Simulation summary

[r²SCAN] interstitial C at the metastable form of the coincidence interface of Al-terminated θ-CuAl2(001) with N-terminated WC-type TaN(0001), one solute atom per 1.08 nm², matched at 3:15 surface cells, rotated by 15°, TaN strained by 0.1% and -3.7% (remark: this method missed its lab check; an idealized interface, with no sites tried inside the TaN; the clean interface may be only metastable; a lower structure may exist; the fracture surfaces are metastable; a lower, rearranged form isn't counted; the conductor would break within itself first): change in ideal work of separation per segregant atom, Rice-Wang thermodynamic model, segregant on the CuAl2 fracture surface (negative if embrittling) = -0.23 eV, change in work of separation per unit area, solute on the CuAl2 fracture surface = -0.03 J m-2
[harmonic transition-state theory on optB88-vdW//rev-vdW-DF2] the reaction SiH2Cl* → SiH2* + Cl* on Ir(111) (remark: the same calculation in rev-vdW-DF2 missed its lab check on barriers; further bonds break past the saddle): decadic logarithm of the forward rate coefficient in s⁻¹ at 200 °C = 8.6, decadic logarithm of the forward rate coefficient in s⁻¹ at 300 °C = 9.3, decadic logarithm of the forward rate coefficient in s⁻¹ at 400 °C = 9.8, log10(k_rev/s⁻¹) at 300 °C, per site at unit coverages = 7.8
[r²SCAN] a-In–Ga–Zn–O with cation ratio In:Ga:Zn = 2:3:1, metal with the most spin at an O vacancy holding one H (charge 0; with one electron trapped on metals) (remark: not checked against measurements; a learned potential made the glass; this method's Ga and In couplings were 30 to 70% too small in two measured radicals; the isotropic part lacks core polarization; such forms are almost never the stable ones; some sites may ionize in a larger cell): isotropic ¹¹⁵In hyperfine coupling (mean over 4 sites where that is In) = 3429 MHz, isotropic hyperfine coupling constant (hfcc) of indium-115, minimum for the 4 sites in which that atom is indium = 1650 MHz, A_iso(¹¹⁵In) (max. of 4 sites where that metal is In) = 5739 MHz, scatter (1σ) of the isotropic ¹¹⁵In hyperfine coupling (over 4 sites where that is In) = 1939 MHz, isotropic ⁶⁹Ga hyperfine coupling (mean over 4 sites where that is Ga) = 2054 MHz, isotropic ⁶⁹Ga hyperfine coupling (lowest of 4 sites where that is Ga) = 1492 MHz
[DD-RSH-CAM] ferroelectric LiNbO3 (R3c), Ta on Li's site: E_ZPL (hole capture, initial charge +3) = 4.79 eV, lattice relaxation energy for hole capture by the +3 charge state = 0.79 eV, avg. phonon energy (h⁺ capture at q = +3) = 96 meV, lower bound on the Huang–Rhys factor S for hole capture in charge state +3 = 8.2, classical activation energy for non-radiative capture of a hole by the defect with charge +3 = 5.04 eV, E_em (radiative h⁺ capture, initial charge +3) = 4.00 eV
[transition-state theory on ωB97M-V//r2SCAN+rVV10] amorphous SiO2 with 4.1×10¹⁴ OH/cm², reaction O-H* + Mo(cht)(CO)3 → O-Mo(CO)3(cht·H)* (Mo(cht)(CO)3 = tricarbonyl(cycloheptatriene)molybdenum) at a full inhibitor layer of bis(dimethylamino)dimethylsilane (bound by SiMe2(NMe2)2 + H* → SiC4H12N* + C2H7N; 2.1 per nm²), less one molecule per cell,, 1.45 nm² cell, gas at 10 Pa (remark: not checked against measurements; a lower path may exist; one patch of a glass that a learned potential made; the product can fall back, so it assumes a further step that takes 1 s; the reference layer relaxed to a lower form; the slab has a lower form; with estimated vibrations): log10 of the site-normalized net reaction rate in s⁻¹ at 150 °C, with competing channels neglected = -10.3, log10 of the site-normalized net reaction rate in s⁻¹ at 250 °C, with competing channels neglected = -11.0, log10 of the site-normalized net reaction rate in s⁻¹ at 350 °C, with competing channels neglected = -11.5
[ωB97M-V/SMD//B3LYP-D4] aqueous cleavage of the Si-O bond of Si(C2H5)(OH)2-OSiH3 (a cluster model of a low-k film or a silane's monolayer) by water (helped by H3PO4), 3 further explicit waters, etchant at 1 mol/L, associative path (remark: this method missed its lab check): electronic part (gas phase) of the Gibbs activation barrier at 25 °C = -9.2 kJ mol⁻¹, solvation contribution to the Gibbs free energy of activation (implicit solvent, 25 °C) = 35.9 kJ mol⁻¹, ΔZPE term of the free-energy barrier ΔG‡ at 25 °C = 8.6 kJ mol⁻¹, thermal enthalpy contribution to the Gibbs free energy of activation at 25 °C = -6.7 kJ mol⁻¹, −TΔS contribution to ΔG‡ at 25 °C = 71.7 kJ mol⁻¹
[PBE0-D3(BJ)/SMD//B3LYP-D4 with no outer waters] the aqueous equilibrium [VOF(OH)(H2O)3]⁺ + HF ⇌ [VOF2(H2O)3]⁺ + H2O (remark: not checked against measurements, and ωB97M-V/SMD's mean absolute error on binding constants is 8.1 log units): decadic logarithm of K_eq at 25 °C = 0.7
[HSE06 on r2SCAN geometries] F-43m GaAs containing 6.9×10²⁰ cm⁻³ of N_As defects (3.12% of As sites), periodic array of neutral dopants, at the undoped r2SCAN lattice, no spin-orbit coupling (remark: not checked against measurements): number of free charge carriers in the host bands per impurity atom = 0.00, computed E_C − E_V of the undoped host = 1.304 eV, computed bandgap from the top of the filled bands to the bottom of the empty bands in the doped cell, on the sampled k-mesh = 0.769 eV
[harmonic transition-state theory on r2SCAN+rVV10//rev-vdW-DF2] *Ti(C2H4)F3 → *TiF3 + *C2H4 on the Al-terminated (110) facet of Al3Ti (remark: the same calculation in rev-vdW-DF2 missed its lab check on barriers; may include the slab's own magnetism): log10(k_rev/s⁻¹) at 300 °C, per site at unit coverages = 10.5
[PBEsol on rescaled r2SCAN geometries] palladium silicide (P-62m), freestanding 0.47-nm-diameter nanowire oriented along the [2-1-10] direction, 8 atoms per repeat, as Pd5Si3 (remark: not checked against measurements; partly reconstructed from the ideal cut): energy ΔE above the bulk crystal at T = 0 K with diamond-phase Si as the reservoir for atoms in excess of stoichiometry = 1.417 eV/atom, surface energy per nominal area at 0 K (excess atoms referenced to diamond-cubic Si) = 1.92 J m-2
[transition-state theory on rev-vdW-DF2//r2SCAN+rVV10 (no better than guessing on published processes)] uncovered Mo(110) vs. NH2/NH-terminated amorphous Si3N4 (4.3 and 4.3 per nm² respectively), initial uptake of tricarbonyl(cycloheptatriene)molybdenum after the inhibitor pyridine (100 Pa; a full layer wherever it stays), precursor at 10 Pa (remark: this method missed its lab check on sticking probabilities; first steps on ideal surfaces, not a film's selectivity; one patch of a glass that a learned potential made; the slab has a lower form; this approach missed its lab check on selectivity; uptake on Mo(110) is rough): log10 of the ratio of the uptake rate on Mo(110) to that on Si3N4 at 150 °C = -24.5, log10 of the ratio of the uptake rate on Mo(110) to that on Si3N4 at 250 °C = -20.2, log10 of the ratio of the uptake rate on Mo(110) to that on Si3N4 at 350 °C = -17.2
[transition-state theory on optB88-vdW//r2SCAN+rVV10] bare W(110), reaction [C5H14NSi]* + AlCl3 → Cl* + [C5H14NSi]AlCl2* at a full inhibitor layer of (dimethylamino)trimethylsilane (bound by SiMe3(NMe2) → SiC5H14N* + ½ H2; 2.0 per nm²), 1.48 nm² cell, gas at 10 Pa (remark: not checked against measurements; a higher saddle may lie on the way; from a constrained structure, not a true saddle; other bonds change too; with estimated vibrations): log10 of the site-normalized net reaction rate in s⁻¹ at 150 °C, with competing channels neglected = -10.8, log10 of the site-normalized net reaction rate in s⁻¹ at 250 °C, with competing channels neglected = -6.3, log10 of the site-normalized net reaction rate in s⁻¹ at 350 °C, with competing channels neglected = -4.1